First-principles data

## CH3CH(CH3)NH2–NiSi(010) adsorption system (nickel/silicon surface termination, Miller indices in the b < a < c setting)
optB88-vdW//rev-vdW-DF2 results
remark: the same calculation in rev-vdW-DF2 missed its lab check
surface binding energy of the adsorbate, E_b (negative if bound): -1.56 eV
formation energy taking CH4(g), NH3(g) and H2(g) as reference states: 0.52 eV

## isolated neutral In–I atom pair, collision: head-on, energy: CM frame, electronic state: lowest found
scalar-relativistic LDA results
remark: not checked against measurements
distance of closest approach at 1000 eV: 0.733 Å
distance of closest approach at 3000 eV: 0.529 Å

## polar dissociation of an isolated RhF2Cl molecule to RhFCl⁺ and F⁻ by electron impact
r2SCAN-D4//ωB97X-D3(BJ) results
remark: not checked against measurements; a ground state's spin is unsure
thermochemical threshold at 0 K: 10.35 eV

## junction of 2 hcp Ru(0001) monolayers sandwiched between bcc Mo(110) electrodes, lowest layer named first, shared in-plane supercell holding 14:15:14 surface cells, peak strain 1.8%, angle between close-packed rows across the lower interface 11°, across the upper 11°
r²SCAN results
remark: an idealized interface; a layer is distorted or partly rebuilt
interlayer spacing at the bottom Mo/Ru interface: 2.23 Å
shortest Mo–Ru bond length between the bottom Mo and the Ru film: 2.43 Å

## 2H-aluminum nitride, As_Al center, charge +1, spin 1/2, about Cs symmetry, nucleus: As with 4 N at 1.92 to 2.04 Å, part of the defect, 2.04 Å from the atom with the most spin
r2SCAN on HSE06 geometries results
remark: this charge is never the stable one; the isotropic part lacks core polarization; in a test radical the isotropic part was over 25% off the all-electron value
isotropic hyperfine coupling to arsenic-75: 5371 MHz
⁷⁵As dipolar hyperfine coupling A_dip (A∥ = A_iso + 2A_dip): 19.0 MHz

## m-ZrO2(001) on a-SiO2, O atom (bonded to 1 Si at 1.62 Å and 2 Zr at 2.20 to 2.28 Å; at the interface) in a stack
HSE results
remark: one small model of the interface
IAO partial charge on O in the ground state: -0.89 e

## amorphous InGaZnO_x (In/Ga/Zn molar ratio 5/1/6), O atom (bonded to 4 Zn; 3.29 Å from the defect) at an O vacancy holding one H (charge +1; as H on metal; the missing O was bonded to 1 In, 1 Ga and 1 Zn; nearest metals Ga at 1.8 Å, Zn at 2.0 Å, In at 2.5 Å, Zn at 3.3 Å and In at 3.8 Å)
HSE06 on r2SCAN geometries results
remark: such values missed their lab check; a learned potential made the glass
¹⁷O C_Q: 2.45 MHz

## gas-phase reaction Nb(NtBu)(NMe2)3 → Nb(NtBu)(NMe2)2 + NMe2
a collision-limit estimate on CCSD(T)//PBE0-D3(BJ) results
remark: not checked against measurements
upper bound on log10(k∞/s⁻¹) at 200 °C: -18.2
upper bound on log10(k∞/s⁻¹) at 300 °C: -11.4
upper bound on log10(k∞/s⁻¹) at 400 °C: -6.6

## rutile TiO2 with 1 Sn for Ti in 8 formula units, (001) film at -2% biaxial strain, space group Immm
r2SCAN+rVV10 results
remark: not checked against measurements; functionals give different space groups
relative contribution of O orbitals to the VB edge: 1
titanium character of the conduction-band-edge states: 0.93
oxygen character of the conduction-band-edge states: 0.05

## a shorted capacitor of polar (Pca21) HfO2 (001) between Cu(111) electrodes, 8 cation planes thick, fcc Cu strained to fit the film, abrupt single-domain model, polarization counted from cubic fluorite
LDA on r2SCAN+rVV10 geometries results
remark: the same calculation in r2SCAN+rVV10 missed its lab check; the electrode is strained by up to 5.3%; includes any change in the interface's bonding
switching-induced shift of the electron injection barrier (P away from minus toward the electrode): -0.19 eV

## reaction Ir(MeCp)(chd)* → Ir(MeCp)* + chd* on Ir(111), chd: 1,3-cyclohexadiene
harmonic transition-state theory on r2SCAN+rVV10//rev-vdW-DF2 results
remark: the same calculation in rev-vdW-DF2 missed its lab check on barriers; the path may rise further; only an estimate, as no saddle converged
log10 k_fwd (s⁻¹) at 200 °C: -1.7
log10 k_fwd (s⁻¹) at 300 °C: 1.0
log10 k_fwd (s⁻¹) at 400 °C: 3.0
common logarithm of the rate constant of the back reaction in s⁻¹ per site, at 300 °C and unit coverages: -28.8
log10 of the reactive sticking coefficient at 300 °C: -3.6

## Ti(N(CH3)2) adsorbed on Si-terminated C49-TiSi2(021) (axes a < c < b)
rev-vdW-DF2 results
remark: this method missed its lab check
formation energy ΔE_f with respect to solid titanium and gaseous CH4, NH3 and H2: -0.04 eV

## Ru2Al3 in I4/mmm, randomly placed interstitial O atoms, 6.0 per 100 lattice sites
r2SCAN on PBEsol geometries results
remark: a cell changed shape, which a film might not allow
electronic density of states at the Fermi energy, N(E_F): 0.26 states/(eV atom)

## gaseous Si2F6, name: hexafluorodisilane
binary-encounter-Bethe (BEB) theory on Hartree-Fock orbitals with an ωB97M-V threshold results
remark: not checked against measurements
electron ionization (EI) cross-section peak energy: 120 eV

## bare Mo(110), Si atom (bonded to N and 3 C; one of 2 alike) of intact adsorbed SiMe3(NHSiMe3), coverage 0.89 per nm²
PBEsol ΔSCF on r2SCAN+rVV10 geometries results
remark: its lab check passed, but had no case like this; the hole is probably overscreened in this small cell
Si 2p3/2 core-level binding energy relative to E_F (calibrated against one experimental peak): 101.14 eV

## surface-hydroxylated (0001) α-Al2O3 (areal density of bridging OH = 15.3 nm⁻²), O atom (bonded to C and Sn; accepting an H bond from O; one of 4 alike) of intact adsorbed Sn(OMe)4, surface concentration Γ = 0.73 nm⁻²
PBEsol ΔSCF on r2SCAN+rVV10 geometries results
remark: its lab check passed, but had no case like this
O 1s BE (vs. E_vac of the adsorbate-free surface, one-point calibration to experiment): 535.80 eV
XPS chemical shift of O 1s from the substrate component: 1.46 eV